{"compound": "SrAg2Al", "space_group": "R3m", "method": "r2SCAN meta-GGA", "ρ_ab (phonon-limited, 300 K) [μΩ-cm]": 12.39, "300 K lattice-scattering resistivity along c [μΩ-cm]": 110.5, "e-ph coupling constant": 0.517, "conduction-electron mean free path at room temperature [nm]": 7.621}
{"compound": "V6CN2", "space_group": "P-31m", "system": "keeping the Ta6CN2 lattice", "method": "DFT (PBEsol)", "ρ_ab (phonon-limited, 300 K) [μΩ-cm]": 108.7, "300 K lattice-scattering resistivity along c [μΩ-cm]": 61.65, "e-ph coupling constant": 0.565, "conduction-electron mean free path at room temperature [nm]": 1.965}
{"compound": "Ti3Ru", "space_group": "P4/mmm", "method": "DFT (PBEsol)", "ρ_ab (phonon-limited, 300 K) [μΩ-cm]": 30.82, "300 K lattice-scattering resistivity along c [μΩ-cm]": 47.84, "e-ph coupling constant": 0.793, "conduction-electron mean free path at room temperature [nm]": 2.729}
{"compound": "TiRu4", "space_group": "I4/m", "method": "r2SCAN meta-GGA", "ρ_ab (phonon-limited, 300 K) [μΩ-cm]": 45.53, "300 K lattice-scattering resistivity along c [μΩ-cm]": 37.34, "e-ph coupling constant": 1.189, "conduction-electron mean free path at room temperature [nm]": 2.092}
{"compound": "PtAg2", "space_group": "I4/mmm", "method": "DFT (PBEsol)", "ρ_ab (phonon-limited, 300 K) [μΩ-cm]": 3.087, "300 K lattice-scattering resistivity along c [μΩ-cm]": 3.888, "e-ph coupling constant": 0.163, "conduction-electron mean free path at room temperature [nm]": 29.39}
{"compound": "YZr2B6", "space_group": "P6/mmm", "method": "r2SCAN meta-GGA", "ρ_ab (phonon-limited, 300 K) [μΩ-cm]": 7.459, "300 K lattice-scattering resistivity along c [μΩ-cm]": 9.252, "e-ph coupling constant": 0.224, "conduction-electron mean free path at room temperature [nm]": 20.37}
{"compound": "aluminum diboride", "space_group": "P6/mmm", "method": "DFT (PBEsol)", "ρ_ab (phonon-limited, 300 K) [μΩ-cm]": 3.797, "300 K lattice-scattering resistivity along c [μΩ-cm]": 3.269, "e-ph coupling constant": 0.425, "conduction-electron mean free path at room temperature [nm]": 29.10}
{"compound": "ScHf2B6", "space_group": "P6/mmm", "method": "r2SCAN meta-GGA", "ρ_ab (phonon-limited, 300 K) [μΩ-cm]": 5.711, "300 K lattice-scattering resistivity along c [μΩ-cm]": 6.857, "e-ph coupling constant": 0.204, "conduction-electron mean free path at room temperature [nm]": 24.93}
{"compound": "AlZn", "space_group": "I41/amd", "method": "r2SCAN meta-GGA", "ρ_ab (phonon-limited, 300 K) [μΩ-cm]": 3.340, "300 K lattice-scattering resistivity along c [μΩ-cm]": 3.918, "e-ph coupling constant": 0.433, "conduction-electron mean free path at room temperature [nm]": 18.15}
{"compound": "Mo4Al", "space_group": "I4/m", "method": "r2SCAN meta-GGA", "ρ_ab (phonon-limited, 300 K) [μΩ-cm]": 31.80, "300 K lattice-scattering resistivity along c [μΩ-cm]": 24.57, "e-ph coupling constant": 0.437, "conduction-electron mean free path at room temperature [nm]": 5.829}
{"compound": "ScTiAuGa", "space_group": "P4mm", "method": "r2SCAN meta-GGA", "ρ_ab (phonon-limited, 300 K) [μΩ-cm]": 36.54, "300 K lattice-scattering resistivity along c [μΩ-cm]": 53.02, "e-ph coupling constant": 0.438, "conduction-electron mean free path at room temperature [nm]": 3.468}
{"compound": "MoRh6Al", "space_group": "P4/mmm", "method": "r2SCAN meta-GGA", "ρ_ab (phonon-limited, 300 K) [μΩ-cm]": 13.22, "300 K lattice-scattering resistivity along c [μΩ-cm]": 15.64, "e-ph coupling constant": 0.354, "conduction-electron mean free path at room temperature [nm]": 7.253}
{"compound": "AuZn3", "space_group": "P63/mmc", "method": "r2SCAN meta-GGA", "ρ_ab (phonon-limited, 300 K) [μΩ-cm]": 6.227, "300 K lattice-scattering resistivity along c [μΩ-cm]": 5.953, "e-ph coupling constant": 0.381, "conduction-electron mean free path at room temperature [nm]": 15.82}
{"compound": "BaPt2In", "space_group": "R-3m", "method": "r2SCAN meta-GGA", "ρ_ab (phonon-limited, 300 K) [μΩ-cm]": 12.63, "300 K lattice-scattering resistivity along c [μΩ-cm]": 109.4, "e-ph coupling constant": 0.347, "conduction-electron mean free path at room temperature [nm]": 9.701}
{"compound": "Nb2CSb MAX phase", "method": "r2SCAN meta-GGA", "ρ_ab (phonon-limited, 300 K) [μΩ-cm]": 46.55, "300 K lattice-scattering resistivity along c [μΩ-cm]": 28.49, "e-ph coupling constant": 0.828, "conduction-electron mean free path at room temperature [nm]": 3.915}
{"compound": "Ta2NbC3", "space_group": "P4/nmm", "method": "r2SCAN meta-GGA", "ρ_ab (phonon-limited, 300 K) [μΩ-cm]": 19.18, "300 K lattice-scattering resistivity along c [μΩ-cm]": 46.33, "e-ph coupling constant": 0.824, "conduction-electron mean free path at room temperature [nm]": 4.210}
{"compound": "TaNbMo2", "space_group": "P4/mmm", "method": "r2SCAN meta-GGA", "ρ_ab (phonon-limited, 300 K) [μΩ-cm]": 4.750, "300 K lattice-scattering resistivity along c [μΩ-cm]": 4.997, "e-ph coupling constant": 0.279, "conduction-electron mean free path at room temperature [nm]": 15.24}
{"compound": "BaRhIrSi2", "space_group": "I-4m2", "method": "r2SCAN meta-GGA", "ρ_ab (phonon-limited, 300 K) [μΩ-cm]": 24.57, "300 K lattice-scattering resistivity along c [μΩ-cm]": 10.76, "e-ph coupling constant": 0.154, "conduction-electron mean free path at room temperature [nm]": 17.88}
{"compound": "Sr5Mg", "space_group": "P4/mmm", "system": "on the lattice of Ca5Mg", "method": "r2SCAN meta-GGA", "ρ_ab (phonon-limited, 300 K) [μΩ-cm]": 48.95, "300 K lattice-scattering resistivity along c [μΩ-cm]": 108.2, "e-ph coupling constant": 0.201, "conduction-electron mean free path at room temperature [nm]": 6.687}
{"compound": "PtIr2", "space_group": "P-3m1", "method": "r2SCAN meta-GGA", "remark": "doubtful", "ρ_ab (phonon-limited, 300 K) [μΩ-cm]": 7.493}
{"compound": "V5MoN6", "space_group": "P-62m", "method": "r2SCAN meta-GGA", "ρ_ab (phonon-limited, 300 K) [μΩ-cm]": 10.96, "300 K lattice-scattering resistivity along c [μΩ-cm]": 11.53, "e-ph coupling constant": 0.080, "conduction-electron mean free path at room temperature [nm]": 25.92}
{"compound": "MgSc3Cu2", "space_group": "P4/mmm", "system": "keeping the MgSc3Ru2 lattice", "method": "DFT (PBEsol)", "ρ_ab (phonon-limited, 300 K) [μΩ-cm]": 30.40, "300 K lattice-scattering resistivity along c [μΩ-cm]": 43.43, "e-ph coupling constant": 0.400, "conduction-electron mean free path at room temperature [nm]": 4.643}
{"compound": "ZrSnTe", "space_group": "P4/nmm", "method": "r2SCAN meta-GGA", "remark": "doubtful", "ρ_ab (phonon-limited, 300 K) [μΩ-cm]": 22.83, "300 K lattice-scattering resistivity along c [μΩ-cm]": 223.3, "e-ph coupling constant": 0.117, "conduction-electron mean free path at room temperature [nm]": 14.30}
{"compound": "ScAg5Si", "space_group": "P4/mmm", "method": "r2SCAN meta-GGA", "ρ_ab (phonon-limited, 300 K) [μΩ-cm]": 21.70, "300 K lattice-scattering resistivity along c [μΩ-cm]": 24.98, "e-ph coupling constant": 0.524, "conduction-electron mean free path at room temperature [nm]": 5.500}
{"compound": "YPd2Al3", "space_group": "P6/mmm", "system": "keeping the YCu2Al3 lattice", "method": "r2SCAN meta-GGA", "ρ_ab (phonon-limited, 300 K) [μΩ-cm]": 16.27, "300 K lattice-scattering resistivity along c [μΩ-cm]": 10.20, "e-ph coupling constant": 0.410, "conduction-electron mean free path at room temperature [nm]": 10.17}
{"compound": "Zr3Ti3Al2Si", "space_group": "P-62m", "system": "on the lattice of Zr3Ti3Sn2Si", "method": "r2SCAN meta-GGA", "ρ_ab (phonon-limited, 300 K) [μΩ-cm]": 166.7, "300 K lattice-scattering resistivity along c [μΩ-cm]": 61.40, "e-ph coupling constant": 0.659, "conduction-electron mean free path at room temperature [nm]": 1.903}
{"compound": "Zr2CN", "space_group": "P3m1", "system": "on the lattice of Ti2CN", "method": "r2SCAN meta-GGA", "ρ_ab (phonon-limited, 300 K) [μΩ-cm]": 7.823, "300 K lattice-scattering resistivity along c [μΩ-cm]": 10.34, "e-ph coupling constant": 0.435, "conduction-electron mean free path at room temperature [nm]": 13.70}
{"compound": "CaAu2GaGe", "space_group": "I4mm", "system": "on the lattice of CaRh2GaGe", "method": "r2SCAN meta-GGA", "ρ_ab (phonon-limited, 300 K) [μΩ-cm]": 21.02, "300 K lattice-scattering resistivity along c [μΩ-cm]": 15.72, "e-ph coupling constant": 0.543, "conduction-electron mean free path at room temperature [nm]": 6.879}
{"compound": "CaCu2Zn2", "space_group": "I4/mmm", "method": "r2SCAN meta-GGA", "ρ_ab (phonon-limited, 300 K) [μΩ-cm]": 9.343, "300 K lattice-scattering resistivity along c [μΩ-cm]": 14.34, "e-ph coupling constant": 0.403, "conduction-electron mean free path at room temperature [nm]": 10.17}
{"compound": "Zr4InB2Se", "space_group": "P-6m2", "system": "on the lattice of Zr4InC2Se", "method": "r2SCAN meta-GGA", "ρ_ab (phonon-limited, 300 K) [μΩ-cm]": 29.61, "300 K lattice-scattering resistivity along c [μΩ-cm]": 211.9, "e-ph coupling constant": 0.607, "conduction-electron mean free path at room temperature [nm]": 4.636}
{"compound": "Ca2Mg3Ag", "space_group": "R-3m", "method": "r2SCAN meta-GGA", "ρ_ab (phonon-limited, 300 K) [μΩ-cm]": 8.676, "300 K lattice-scattering resistivity along c [μΩ-cm]": 8.884, "e-ph coupling constant": 0.231, "conduction-electron mean free path at room temperature [nm]": 16.06}
{"compound": "Al2NP", "space_group": "P-4m2", "method": "DFT (PBEsol)", "remark": "doubtful", "ρ_ab (phonon-limited, 300 K) [μΩ-cm]": 52.22, "300 K lattice-scattering resistivity along c [μΩ-cm]": 50.96, "e-ph coupling constant": 0.142, "conduction-electron mean free path at room temperature [nm]": 24.74}